DFT results

reaction Ru(acac)2(CO)2* → Ru(acac)2(CO)* + CO* on Ru(10-15) precovered with 4.1 CH3 per nm², 1.69 nm² cell, acac: acetylacetonate by rev-vdW-DF2 -> breaking Ru-C bond distance at the TS 2.52 Å, transition-state imaginary-mode wavenumber with immobile slab atoms, sign dropped 36 cm^-1, total net Bader charge of the adsorbed species in the TS geometry -0.92 e, zero-point energy correction to the forward activation energy 0.03 eV
the reaction Si2H6* → SiH3SiH2* + H* on Ir(111) precovered with 2.5 Me-amd per nm², 1.61 nm² cell, Me-amd: N,N'-dimethylacetamidinate by optB88-vdW//rev-vdW-DF2 (remark: not checked against measurements; it may split as it lands; a bond is so stretched that an adsorbate may be little more than its pieces) -> ΔrE for separately adsorbed species -1.90 eV
amorphous indium gallium zinc oxide with an atomic ratio of In:Ga:Zn = 10:1:1, O atom (neighbours In at 2.14 Å (which has 5 O), In at 2.15 Å (5 O), In at 2.26 Å (6 O), In at 2.40 Å (5 O); 2.37 Å from the defect) at an O vacancy (charge +2; the missing O was bonded to 4 In; nearest metals In at 2.1 Å, In at 2.2 Å, In at 2.5 Å, In at 2.6 Å and Zn at 3.4 Å), broadened by 1 eV, energy scale aligned to the experimental peak of ZnO by r²SCAN with a full core hole (remark: not checked against measurements; a learned potential made the glass) -> O K-edge absorption cross section at the 1st of 3 peaks 1.01 Mb, absolute height of the 2nd of 3 peaks in the oxygen K-edge absorption spectrum 0.75 Mb, oxygen K-edge X-ray absorption cross section at peak 3 of 3 0.38 Mb
amorphous indium gallium zinc oxide with an atomic ratio of In:Ga:Zn = 1:1:4, Zn atom (bonded to 4 O; 3.05 Å from the defect) at an O vacancy with one H 3.8 Å away (charge -1; as H on metal; the missing O was bonded to 1 In, 1 Ga and 2 Zn; the metals nearest to the vacant site are Zn at 1.6 Å, In at 1.6 Å, Zn at 2.1 Å, Zn at 2.4 Å and Ga at 2.9 Å) by r2SCAN meta-GGA (remark: not checked against measurements; a learned potential made the glass; it may ionize in a larger cell; metals trap two of the electrons, and in HSE06 such forms are almost never as stable as charge +1; without the cell's charged background, about 0.2 eV higher per unit of positive charge; with the core hole its sign may differ) -> ΔEB(Zn 1s, initial state) with respect to the pristine-film Zn average 0.16 eV, initial-state Zn 1s core-level binding energy shift relative to the same atom in the defect-free structure -0.15 eV
a-InGaO (In:Ga = 2:1), Ga atom (neighbours O at 1.82, 1.85, 2.09 and 2.10 Å; H at 1.55 Å; nearest metal In at 3.20 Å; 1.55 Å from the defect) at an O vacancy holding one H (charge -1; as H on metal; the missing O was bonded to 1 In and 2 Ga; nearest metals Ga at 1.7 Å, Ga at 1.9 Å, In at 1.9 Å, In at 3.2 Å and In at 3.3 Å) by LAK on r²SCAN geometries (remark: such values missed their lab check; a learned potential made the glass; it may ionize in a larger cell; metals trap two of the electrons, and in HSE06 such forms are almost never as stable as charge +1) -> C_Q (e²qQ/h) of ⁷¹Ga -34.0 MHz, EFG asymmetry parameter η 0.78
surface reaction Al(CH3)2I* → Al(CH3)2* + I* on aluminum-terminated D023-ZrAl3(110) by rev-vdW-DF2 (remark: this method missed its lab check) -> ETS − EIS, with the adsorbed reactant as initial state 0.06 eV, Ea,app (from the gas-phase reactant) -1.43 eV
α-cristobalite SiO2(101) with 4.9 single silanols per nm², band of the C-C stretch of CH3 bonded to C (mixed with the rock of CH3 bonded to C; the higher in wavenumber of 2 such; one mode per cell) at the reacting site before the step O-Hf(NEtMe)(OH)2* + H2O → O-Hf(OH)3* + HNEtMe (earlier: Hf(NEtMe)4 binds at O-H and loses NEtMe as HNEtMe, then H2O replaces the grafted group's NEtMe with OH, releasing HNEtMe (twice)), 1.6 nm² cell by rev-vdW-DF2 -> avg. bond length (stretching bonds) 1.531 Å
a-GaZnO (Ga:Zn = 2:1), O atom (bonded to 2 Ga and 2 Zn; 2.66 Å from the defect) at an O vacancy (charge +2; the missing O was bonded to 2 Ga and 2 Zn; nearest metals Ga at 2.1 Å, Ga at 2.3 Å, Zn at 2.4 Å, Zn at 2.7 Å and Ga at 3.6 Å) by r2SCAN meta-GGA (remark: not checked against measurements; a learned potential made the glass; without the cell's charged background, about 0.2 eV higher per unit of positive charge; with the core hole its sign may differ) -> ΔEB(O 1s, initial state) with respect to the pristine-film O average 0.11 eV, initial-state O 1s core-level binding energy shift relative to the same atom in the defect-free structure 0.38 eV
a-GaZnO (Ga:Zn = 1:2), Zn atom (neighbours O at 1.99, 1.99, 2.01, 2.02 and 2.32 Å; nearest metal Zn at 3.02 Å; 2.21 Å from the defect) at interstitial H (charge +1; as a hydroxyl; nearest metals Zn at 2.2 Å, Ga at 2.5 Å, Zn at 2.5 Å, Zn at 2.9 Å and Ga at 3.0 Å) by r2SCAN meta-GGA (remark: not checked against measurements; a learned potential made the glass; without the cell's charged background, about 0.2 eV higher per unit of positive charge; with the core hole its sign may differ) -> ΔEB(Zn 1s, initial state) with respect to the pristine-film Zn average 0.04 eV, initial-state Zn 1s core-level binding energy shift relative to the same atom in the defect-free structure 0.60 eV
hydroxylated m-HfO2(-111) slab with 2.3 singly coordinated and 2.3 bridge-bonded OH groups per nm² of surface, C atom (in C3NiO3; bonded to O and Ni; one of 2 alike) of the adsorbed product of the step Ni(CO)4 → Ni(CO)3* + CO, adsorbed at an areal density of 0.76/nm² by r²SCAN ΔSCF on r²SCAN+rVV10 geometries (remark: its lab check passed, but had no case like this; the product may have lower forms; less sure, as electrons probably drifted into a level that the hole pulls down) -> C 1s BE (vs. E_vac of the adsorbate-free surface, one-point calibration to experiment) 292.37 eV
initially bare α-Al2O3(1-102), after adsorbing 8.2 HF per nm², reaction HF(g) → HF(surface, split or whole), 1.22 nm² cell by RPA@PBEsol//r²SCAN+rVV10 (remark: not checked against measurements) -> coverage-averaged reaction energy, 0 → this coverage -2.04 eV
a free-standing (101) film of 6 cation layers cut from tetragonal (P42/nmc) ZrO2, indexed on a 3.6 × 3.6 × 5.2 Å cell, bare, doped with 1 Ta for Zr and 1 N for O per 45 Å² cell, dopants in the outermost cation layer by PBEsol on r²SCAN+rVV10 geometries (remark: not checked against measurements) -> doping energy with monoclinic TaON as Ta reservoir and monoclinic ZrO2 as product phase 0.401 eV per Ta, ΔE_vac(doped) − ΔE_vac(undoped) with ΔE_vac taken as dopant-side face minus far face -0.09 eV
C [Fd-3m], Li_C defect, charge +1, spin 1, about C3v symmetry, nucleus: C with 4 C at 1.47 to 1.55 Å, 1.47 Å from the atom with the most spin, mean of 6 alike by HSE06 hybrid DFT (remark: may be spin-contaminated) -> principal ¹³C hyperfine coupling constant of smallest magnitude -6.55 MHz, A(¹³C) principal value (second largest in magnitude) -9.68 MHz, ¹³C hyperfine tensor eigenvalue with the largest absolute value -10.9 MHz, part of the ¹³C hyperfine constant a_iso due to core-electron spin polarization 0.20 MHz
Ni2Al3 [P-3m1], Ga_Al defect, energetically preferred site among the inequivalent ones by PBEsol on r²SCAN geometries (remark: not checked against measurements) -> solution energy of Ga relative to bulk Ga and bulk Al 0.22 eV
amorphous In-Ga-Zn oxide (In:Ga:Zn = 3:2:1), Ga atom (neighbours O at 1.83, 1.89, 1.95 and 2.08 Å; H at 1.79 Å; nearest metal In at 3.06 Å; 1.79 Å from the defect) at an O vacancy holding one H (charge +1; as H on metal; the missing O was bonded to 1 In, 1 Ga and 1 Zn; nearest metals Ga at 1.8 Å, In at 2.1 Å, Zn at 2.3 Å, Ga at 3.1 Å and In at 3.7 Å) by HSE06 ΔSCF on r²SCAN geometries (remark: not checked against measurements; a learned potential made the glass; without the cell's charged background, about 0.2 eV higher per unit of positive charge) -> Ga 2p core-level binding energy shift relative to the Ga average in the defect-free film 0.45 eV
polar Pca2₁ orthorhombic ZrO2, (101) layer biaxially strained by +1% by r²SCAN+rVV10 -> average first-shell bond length of Zr 2.152 Å